DFT results

r2SCAN run on Au2HfIn (P4/mmm) finished: resistivity times mean free path along worst axis = 17.7 ×10⁻¹⁶ Ω m²
r2SCAN run on La2 Zn17 (R-3m) finished: resistivity times mean free path along worst axis = 22.3 ×10⁻¹⁶ Ω m²
r2SCAN run on Sc2RhPt (P4/mmm) finished: resistivity times mean free path along worst axis = 12.2 ×10⁻¹⁶ Ω m²
r2SCAN run on Bi1 Rh4 Sn3 (Pm) finished: resistivity times mean free path along worst axis = 38.4 ×10⁻¹⁶ Ω m²
r2SCAN run on Au1 Ru1 Sc2 (P4/mmm) finished: resistivity times mean free path along worst axis = 13.4 ×10⁻¹⁶ Ω m²
r2SCAN run on Ta8Fe (I4/mmm) finished: resistivity times mean free path along worst axis = 16.8 ×10⁻¹⁶ Ω m²
r2SCAN run on Er1 Fe6 Ga6 (Immm) finished: resistivity times mean free path along worst axis = 29.1 ×10⁻¹⁶ Ω m², spin polarisation of current = 68 %
r2SCAN run on Ga1 Ir4 Ti5 (P4/mmm) finished: resistivity times mean free path along worst axis = 19.8 ×10⁻¹⁶ Ω m², spin polarisation of current = 3 %